DFT results

According to HSE06, Sn₂CuAu₈ (space group C2/m) has a formation energy of -0.03 eV/atom.
According to PET-MAD-S 1.6 (machine-learned potential), Ta2MoSi2C5 (space group P3m1) has a formation energy of 0.05 eV/atom.
At the r²SCAN+SOC level, ZrTiSn (space group P-62m) shows a formation energy of -0.51 eV/atom.
At the r²SCAN+SOC level, Ti4GeSi (space group P4/mcc) (remark: doubtful: it includes the strain energy of another functional's geometry) shows a formation energy of -0.67 eV/atom.
At the SevenNet-l3i5 (machine-learned potential) level, GaSc₃O (space group Cmcm) shows a formation energy of -1.53 eV/atom.
According to r²SCAN, Ti3Zn2O (space group P4132) has a formation energy of -1.15 eV/atom.
At the PET-MAD-S 1.6 (machine-learned potential) level, Mo6C5 (space group C2/m) shows a formation energy of -0.05 eV/atom.
According to PBEsol, AlPt₃Mg₂ (space group Cmmm) has a formation energy of -0.92 eV/atom.
At the PET-OMAD-S (machine-learned potential) level, Ba2In2Bi2P (space group C2/m) shows a formation energy of -0.60 eV/atom.
At the r²SCAN level, Ba4SiGe (space group R-3m) shows a formation energy of -0.51 eV/atom.
At the optPBE-vdW level, Ga₂Al₂CoRuSc₃ (space group Pm) shows a formation energy of -0.62 eV/atom.
According to WC, CuRuYLa (space group F4̄3m) (remark: doubtful: it includes the strain energy of another functional's geometry) has a formation energy of -0.18 eV/atom.